| compound | space group | case | method | remark | result |
|---|---|---|---|---|---|
| otherwise H-covered GaN(0001), with one Sc atom in the nearest like top site that isn't bonded to the site | - | reaction NH3(g) + CH3* → NH2* + CH4(g) (exchange with a surface group; the molecule's H atom bonds to the surface group's C atom, and the rest of the molecule stays on the surface) at a surface Ga atom, H on three top atoms in four, a neighbouring Ga bears H, 1.05 nm² cell | ωB97M-V//r2SCAN+rVV10 | not checked against measurements; the barrier may be largely the molecule's release from another site; the surface rearranged as it relaxed | ΔE‡ (from the adsorbed state) 1.76 eV; ETS relative to separated reactants 0.56 eV; reverse barrier height with respect to the products in their adsorbed state 0.36 eV |
| Mo3Si | Pm-3n | free-standing 0.43 nm thick (110) film, 5 atomic layers, both faces Si-terminated, 300 K, current along [001] | r2SCAN | not checked against measurements | ballistic conductance per unit width at E − EF = -0.2 eV 3.94 G₀/nm; ballistic conductance per unit width at E − EF = -0.1 eV 3.49 G₀/nm; ballistic conductance per unit width at E − EF = +0.1 eV 2.20 G₀/nm; ballistic conductance per unit width at E − EF = +0.2 eV 1.91 G₀/nm |
| wurtzite GaN | P63mc | vacancy of Ga next to interstitial F, charge -1, spin 1/2, about C1 symmetry, nucleus: N with 4 Ga at 1.94 to 1.96 Å, 2.93 Å from the atom with the most spin | r2SCAN on HSE06 geometries | in a test radical the isotropic part was over 25% off the all-electron value | ¹⁴N isotropic hyperfine coupling constant 4.73 MHz; ¹⁴N dipolar HFCC A_dip (A∥ = A_iso + 2A_dip) 2.02 MHz |
| gaseous Zr(OMe)4(NH3) | - | name: amminetetramethoxozirconium | ωB97X-D3(BJ) | - | maximum O-Zr-O angle 117 deg |
| zinc-blende GaSb | - | interstitial B (B(i)) | DD-RSH-CAM | a lower state may be missing; the guest may have taken a host atom's site; this method missed its lab check | maximum stable charge state, q_max 1 e |
| hexafluorobutadiene adsorbed on TiN(111), with a full layer of O in the places of the next N, and H on one O in three | - | molecularly adsorbed at 1.08 per nm² | rev-vdW-DF2 | not checked against measurements; an idealized termination; at best metastable, as a reacted form is lower in r2SCAN+rVV10 | adsorption energy, defined as E(adsorbate/surface) − E(surface) − E(free adsorbate) -0.54 eV |
| Si(111), with one H on each top Si atom | - | etch step (*Si)SiCl3 → *SiCl + SiCl2(g) (SiCl2 leaving; once the site has reacted with 2 HCl), 1.15 nm² cell | r2SCAN+rVV10 | - | bond distance of the new Si–Cl bond in the final state 2.14 Å |
| Ga2O3 | C2/m | isostructural with β-Ga2O3, a > c > b, 104° between a and c, shear plane (100), shear direction [010], remaining stresses relaxed | r2SCAN | past the first instability in r2SCAN | strain perpendicular to the slip plane at a shear strain of 15.8% 1.9 % |